Calculations on Sn on Ru's site at the prismatic ⟨a⟩ edge dislocation in Ru (P63/mmc) (Burgers vector 1/3⟨11-20⟩, line along [0001], glide plane (1-100), one defect per 8.5 Å of line) with GGA-PBEsol yield a Sn nearest-neighbour distance in bulk of 2.7 Å and a Löwdin atomic charge on Sn (bulk) of -0.26 e.
Calculations on the gas-phase dissociative ionization e⁻ + ZnMe(dmp) → ZnMe + dmp⁺ (rearranged) + 2 e⁻ (dmp: 3-dimethylaminopropyl) with r2SCAN-D4//ωB97X-D3(BJ) (remark: not checked against measurements) yield a thermochemical threshold Eth(0 K) of 8.24 eV.
With TASK on r2SCAN geometries, we obtain for F-43m InAs with [Mg_In] = 1.1×10²¹ cm⁻³ (6.25% of In sites) (regular array of uncharged dopant atoms, r2SCAN+rVV10-optimized cell of the undoped host, spin-orbit effects omitted) (remark: not checked against measurements) a depth of the Fermi level below the VBM (pristine host, same hole density, compensating jellium) of 0.290 eV.
Calculations on SiH4 adsorbed on H-terminated Ge(100)-(2×1), one H per surface dimer atom (supercell area of 1.28 nm²) with transition-state theory on optB88-vdW//r2SCAN+rVV10 (remark: not checked against measurements) yield an Arrhenius activation energy for molecular desorption (250 °C) of 0.15 eV, a log10 of the rate constant for non-dissociative desorption in s⁻¹ at 150 °C of 12.0, a log10 of the rate constant for non-dissociative desorption in s⁻¹ at 250 °C of 12.3, a log10 of the rate constant for non-dissociative desorption in s⁻¹ at 350 °C of 12.6 and a log10 of the rate constant for non-dissociative desorption in s⁻¹ at 450 °C of 12.7.
Calculations on an Ir substitutional on Si in alpha-quartz silicon dioxide with r2SCAN with HSE06 band edges (remark: spin-orbit coupling matters here, and is left out; less sure for a partly filled d or f shell; an unsure finite-size correction; a charge may not be stable; the host's gap may be too narrow) yield a trap level Et − Ev (−3/−2) of 7.11 eV, a trap depth Ec − Et (−3/−2) of 0.68 eV, a trap level Et − Ev (−4/−3) of 7.28 eV and a trap depth Ec − Et (−4/−3) of 0.51 eV.
Calculations on a Nb substitutional on Hf in baddeleyite-type hafnia (charge -1, spin 1, about C1 symmetry, nucleus: Hf with 7 O at 2.04 to 2.27 Å, 3.41 Å from the atom with the most spin, mean of 2 alike) with r2SCAN on HSE06 geometries yield a net unpaired spin inside the atomic Voronoi polyhedron of 0.011 electrons.
Calculations on Cl occupying the oxygen site in underdense a-InGaZnO4 (ρ = 5.24 g cm⁻³) (charge +1, as a chloride ion, with Cl bonded to Ga at 2.23 Å, Ga at 2.41 Å) with r²SCAN (remark: a learned potential made the glass) yield a largest harmonic vibrational wavenumber with only the defect atoms free to move of 311 cm^-1 and a QTAIM charge of that Cl atom of -0.62 e.
Calculations on 180° domain wall on (010) in ferroelectric orthorhombic Pca2_1 ZrO2 with Y substituted for Zr at the wall (locally Pbca wall with tetragonal-mode reversal but no polar-layer shift, moving with O going through the metal plane, one q = -1 defect per 54 Å² of wall, located at (0, 0, 0) in the non-polar parent cell) with HSE06 on r2SCAN+rVV10 geometries (remark: not checked against measurements) yield a barrier to domain-wall motion in the defect-free reference, same wall area of 0.768 eV.
With LDA, we obtain for a 4-layer stack of InSe in AbbA BccB CaaC AbbA stacking (site letters run upward, cations lowercase and anions uppercase, doped between two symmetric gate electrodes, Fermi statistics at 300 K, nuclei fixed) (remark: not checked against measurements) a fraction of carriers in layer 1 from the bottom at a hole density of 3×10¹³ cm⁻² of 0.18, a fraction of carriers in layer 2 from the bottom at a hole density of 3×10¹³ cm⁻² of 0.31, a fraction of carriers in layer 3 from the bottom at a hole density of 3×10¹³ cm⁻² of 0.32, a fraction of carriers in layer 4 from the bottom at a hole density of 3×10¹³ cm⁻² of 0.19, a fraction of carriers in layer 1 from the bottom at a hole density of 1×10¹³ cm⁻² of 0.16 and a fraction of carriers in layer 2 from the bottom at a hole density of 1×10¹³ cm⁻² of 0.33.
Calculations on the reaction of the OH⁻ anion with Ge(OH)F2–OGe(OH)3 (model compound for GeO2) that cleaves the Ge–O linkage in water (associative pathway, 3 additional explicit waters, etchant concentration 1 mol/L) with r2SCAN-D4/SMD//B3LYP-D4 (remark: this method missed its lab check; in ωB97M-V/SMD it lies below a neighboring minimum, so is no barrier from that side) yield an activation free energy from the separated reactants to the first transition state (Ge–O bond formation) at 25 °C of -32.3 kJ/mol, a Gibbs free energy change from the isolated reactants to the second transition state (hydrogen transfer) at 25 °C of -35.1 kJ/mol and a Gibbs free energy of TS3 (2 H transfers) relative to the separated reactants at 25 °C of -53.2 kJ/mol.
Calculations on perovskite-type SrTiO3 in which zirconium replaces 1 of the titanium atoms in 4 formula units ((001) epilayer with -2% biaxial strain, sp. gr. P4, pseudocubic a ≤ b) with r2SCAN+rVV10 (remark: not checked against measurements; for one orientation of the dopants; the cell is polar, so this may be a frozen ferroelectric's response; omits the quantum motion that keeps real SrTiO3 non-polar; includes local shifts around the defects) yield a point-charge polarization with formal ionic charges of 11.9 μC/cm².
Calculations on the reaction AlH(CH3)* → AlH* + CH3* on Al/Ir-terminated IrAl(110) with harmonic transition-state theory on optB88-vdW//rev-vdW-DF2 (remark: the same calculation in rev-vdW-DF2 missed its lab check on barriers; a bond is so stretched that an adsorbate may be little more than its pieces; the barrier may be far too high, as the path may not begin at the reactant's lowest pose; an earlier saddle may be higher) yield a log10 of the forward rate constant in s⁻¹ at 200 °C of -3.8, a log10 of the forward rate constant in s⁻¹ at 300 °C of -1.2 and a log10 of the forward rate constant in s⁻¹ at 400 °C of 0.7.
With HSE06 (partly with r2SCAN force constants) + T-matrix and Boltzmann transport, we obtain for Si on Ga's site in zinc-blende GaAs (F-43m) (charge +1, no free-carrier scattering, 1e20 defects/cm³) (remark: the same calculation in r2SCAN missed its lab check on dopants that give free carriers; the defect's scattering is probably a little low) a mean phonon relaxation rate due to defect scattering at 0.5 THz of 0.0053 ns⁻¹, a mean phonon relaxation rate due to defect scattering at 1 THz of 0.10 ns⁻¹, a mean phonon relaxation rate due to defect scattering at 1.5 THz of 0.78 ns⁻¹, a mean phonon relaxation rate due to defect scattering at 2 THz of 6.2 ns⁻¹, a mean phonon relaxation rate due to defect scattering at 3 THz of 45 ns⁻¹ and a mean phonon relaxation rate due to defect scattering at 4 THz of 7.9 ns⁻¹.
With r²SCAN, we obtain for vacant O site near the junction of Al2O3 with the (001) surface of Si (Al2O3 on the top face of Si(001), site bonded to 2 Al plus 1 Si in the amorphous Al2O3, 1.4 Å from interface 1) (remark: one site in one model; a nearby site is lower; a lower state of another sort isn't counted; a lower structure may be missing; the same calculation in HSE06 missed its lab check) a spacing of the (q/q−1) and (q+1/q) charge transition levels, U_eff = ε(q/q−1) − ε(q+1/q), at q = +1 of 0.67 eV.
Calculations on the SiHN(C(CH3)(NCH(CH3)2))(CH(CH3)2) surface species on (100)-oriented, Co/Si-terminated CoSi with optB88-vdW//rev-vdW-DF2 (remark: the same calculation in rev-vdW-DF2 missed its lab check) yield a formation energy relative to CH4(g), NH3(g), SiH4(g) and H2(g) of 4.36 eV.
Calculations on the (10-10) 180° domain wall in wurtzite SiC (IDB* boundary on {10-10}, +2% equibiaxial strain ⊥ c) with HSE06 on r2SCAN+rVV10 geometries (remark: not checked against measurements; small changes of the gap are unreliable) yield a theoretical bandgap (of a single domain, on the supercell's k-mesh) of 3.36 eV, a theoretical bandgap (with the walls, on the supercell's k-mesh) of 3.28 eV, a VBM shift relative to a single domain of 0.11 eV and a conduction band minimum relative to that of a single domain of 0.03 eV.